## lithium calcium hydride LiCaH3 (space group R-3c)
r²SCAN results
crystal density: 1.71 g/cm³
energy relative to competing phases: 24 meV/atom
cohesive energy per atom: 2.70 eV per atom